First-principles data

B19 PtV by rVV10 → electronic DOS in a window of about ±0.2 eV centered on the Fermi energy 1.063 states/eV per atom, average v_F 2.990 10⁵ m/s
InGa3TeSe2S [Cm] by HSE06+D3(BJ) → electron effective mass m* 0.19 m0
K₂LiNaTe₂ [P4̄m2, no. 115] by PBEsol on HSE06 bands + SOC → 300 K electron mobility averaged over x, y and z 91.25 cm2/V·s, electron mobility in the ab plane at room temperature 89.94 cm2/V·s, electron mobility along the c axis at room temperature 93.86 cm2/V·s
Tl2PtIBr5 [I4mm] by DD-r2SCANH → theoretical energy gap 2.1 eV
Al₆Hf₂Y [P6/mmm, no. 191] by HSE06 → formation energy per atom -0.4 eV atom⁻¹
BaMgSbF [P4/nmm] by LDA → cell volume per atom 24 Å³ per atom
Cr₄Pd [Fmmm, no. 69] by PBEsol → a-axis length 2.879 Å, lattice parameter b 4.103 Å, c-axis lattice parameter 20.22 Å, density 8.743 g/cm3, mean NN distance 2.406 Å, average bond length from Pd to its 8 closest atoms 2.558 Å
In₂Se [Cmcm, no. 63], same cell size and shape as In₂Te by BEEF-vdW → electronic DOS in a window of about ±0.2 eV centered on the Fermi energy 0.190 states/eV per atom
FeNi₇ [Fm3̄m, no. 225] by r2SCAN+rVV10 → cell volume per atom 11 Å³ per atom
AlAuTi [F4̄3m, no. 216] by PBEsol+DMFT → maximum PM-phase persistent d-shell moment 0.050 μ_B, max. instantaneous d moment 1.637 μ_B
MgBe2ZnSe4 [P-42m] by PBEsol → bulk modulus B 66 GPa
Sc2SiTe [R-3m] by HSE06 → elastic stiffness coefficient c33 122.8 GPa, elastic stiffness coefficient c44 55.20 GPa, Poisson's ratio from the Hill-averaged bulk and shear moduli 0.241, polycrystalline longitudinal elastic wave velocity v_l 5.473 km s⁻¹, polycrystalline transverse sound velocity 3.196 km s⁻¹, Debye temperature from elastic constants 371.1 K
MgLaPd2 [R-3m] by r²SCAN → cell volume per atom 22 Å³ per atom
AlAs₂Ga₂In₂Sb₃ [Cm, no. 8] by PBEsol → modulus of rigidity (Hill average) 28.64 GPa, VRH-averaged elastic modulus E 72.80 GPa, ω_max(Γ) of the simulation cell 316.9 1/cm, formation energy referenced to the Cm phases of Ga₄AlAs₂Sb₃ and In₄AlAs₂Sb₃ 2.978 meV/atom, Poisson's ratio from the Hill-averaged bulk and shear moduli 0.271, Vickers hardness H_V from an empirical formula 4.325 GPa
C₆HfTa₃V₂ [P4mm, no. 99] by PET-OMat-S (machine-learned potential) → bulk modulus B 282 GPa
HfP₂Sc [R3̄m, no. 166] by LAK → formation energy per atom -1.5 eV atom⁻¹
ScRuNiZn [Pmmm] by PBEsol → cell volume per atom 14 Å³ per atom
MoNb₃Ta₄ [P4/mmm, no. 123] by r²SCAN → electronic DOS in a window of about ±0.2 eV centered on the Fermi energy 1.211 states/eV per atom
C15 Co₂Nb by OFR2 → electronic DOS in a window of about ±0.2 eV centered on the Fermi energy 1.534 states/eV per atom
C₂LiO₂ [C2/m, no. 12], +2% biaxial strain parallel to (010), zero out-of-plane strain by HSE06 → softest optical mode frequency at q = 0 (negative if unstable) 93.43 1/cm
Ge₂SiSn [Pmm2, no. 25], uniaxial strain ∥ [100]: -2.4% by GFN1-xTB (tight binding) → total energy per atom referenced to zero strain 3.485 meV/atom, σ (uniaxial, tension positive) -1.839 GPa
GaSiTa₆ [Pm3̄, no. 200] by PET-OMat-S (machine-learned potential) → bulk modulus B 186 GPa
InGa2P2Sb [Cm] by LDA → cell volume per atom 24 Å³ per atom
LaMg₂Zn₃ [P6/mmm, no. 191] by PET-OMat-S (machine-learned potential) (remark: without LO-TO splitting) → highest optical phonon frequency at Γ 278 1/cm
CaNiO₆Ru [P312, no. 149] by SCAN+rVV10 → electronic DOS in a window of about ±0.2 eV centered on the Fermi energy 0.419 states/eV per atom, spin polarisation near the Fermi level 100 %, maximum atom-resolved spin moment 1.356 μ_B
MoNbTe₄ [P6̄m2, no. 187] by rMS-RPBEl → electronic DOS in a window of about ±0.2 eV centered on the Fermi energy 0.561 states/eV per atom
CdCl₆CsRbSn [R3, no. 146] by r²SCAN → mean clamped-ion dielectric constant 3.519, polarization-averaged long-wavelength refractive index 1.876
In4Al3NP6 [R3m] by r²SCAN (remark: doubtful: the gap is so narrow that the bands may be crossed or inverted) → theoretical minimum direct energy gap 0.100 eV
AuCuI₄RbTl [C2, no. 5] by SevenNet-0 (machine-learned potential) → ω_max(Γ) of the simulation cell 227.7 1/cm
BrCl₃Fr₆H₂ [Cm, no. 8], +1.5% isotropic strain within the (100) plane by HSE06 → theoretical minimum direct energy gap 3.596 eV
Ba₃HfP₆Ti₂ [C2/m, no. 12] by PBEsol → formation energy per atom -1.0 eV atom⁻¹
CdHgS₄Zn₂ [Cm, no. 8], P = 4 GPa by MS0 → cell volume per atom 21 Å³ per atom